Computed values

According to r2SCAN+rVV10, a surface Mo atom (bonded to O and 10 Mo, and to P of the adsorbate; 1.1 Å below the adsorbate-free surface's top heavy atom) beside intact adsorbed PH3 on p(2×1)-O/Mo(110) (0.5 ML, threefold hollow) (areal coverage of 0.89 per square nanometer) has a Mo-O bond distance of 2.15 Å, a smallest bonded Mo–Mo distance of 2.60 Å, a longest Mo–Mo bond length of 3.25 Å and a molybdenum–phosphorus bond distance to the adsorbate of 2.50 Å.